First-principles data

[r²SCAN] LiLa2ReO6 (space group P2_1/c, #14): average volume of lithium atoms by Bader partitioning = 3.0 Å3, average volume of lanthanum atoms by Bader partitioning = 17.7 Å3, average volume of rhenium atoms by Bader partitioning = 10.0 Å3, average volume of oxygen atoms by Bader partitioning = 12.8 Å3
[r²SCAN] CaHfRu6B4 (space group Pmmm, #47): average volume of calcium atoms by Bader partitioning = 12.6 Å3, average volume of hafnium atoms by Bader partitioning = 13.3 Å3, average volume of ruthenium atoms by Bader partitioning = 16.1 Å3, average volume of boron atoms by Bader partitioning = 7.9 Å3
[r²SCAN] Li2IrPdN (space group P4/mmm, #123): average volume of lithium atoms by Bader partitioning = 3.0 Å3, average volume of iridium atoms by Bader partitioning = 19.4 Å3, average volume of palladium atoms by Bader partitioning = 22.8 Å3, average volume of nitrogen atoms by Bader partitioning = 11.9 Å3
[r²SCAN] clinopyroxene NaInGe2O6: average volume of sodium atoms by Bader partitioning = 7.5 Å3, average volume of indium atoms by Bader partitioning = 12.0 Å3, average volume of germanium atoms by Bader partitioning = 8.1 Å3, average volume of oxygen atoms by Bader partitioning = 14.8 Å3